r2SCAN+rVV10 predicts that the reaction O-Hf(C5H5)(NMe2)2* + OH → O-Hf(C5H5)(NMe2)(OH)* + NMe2 (ligand's substitution by a radical; following O-H* + HfCp(NMe2)3 → O-Hf(C5H5)(NMe2)2* + HNMe2; the grafted Hf is bonded to two O of the surface) on monoclinic HfO₂(1̄11) ALD starting surface with 2.3 terminal hydroxyls and 2.3 bridging hydroxyls (OH) per nm² (in-plane supercell area 1.31 nm²) has a formed Hf-O bond length in the final state (FS) of 2.10 Å.
r2SCAN+rVV10 predicts that the reaction Al-O-H* + Hf(NMe2)4 → Al-O-Hf(NMe2)3* + HNMe2 (next cycle's ligand exchange; following O-H* + AlMe3 → O-AlMe2* + CH4 and then O-AlMe2* + H2O → O-AlMe(OH)* + CH4 and then O-AlMe(OH)* + H2O → O-Al(OH)2* + CH4; the grafted Al is bonded to one O and one OH of the surface) on α-cristobalite SiO2(101) with 4.9 single silanols per nm² (1.63 nm² cell) (remark: other bonds change too) has a formed Hf-O bond length in the final state (FS) of 1.96 Å.